Within r2SCAN+rVV10, Cm2Cu2I (P-6m2) is found to have a volume of 25 Å3/atom. Mg3Rh2Si (Fd-3m) was studied in r2SCAN, where its optical reflectivity R at 450 nm equals 58 %, its optical reflectivity R at 550 nm equals 52 %, its optical reflectivity R at 633 nm equals 57 % and its optical reflectivity R at 650 nm equals 56 %.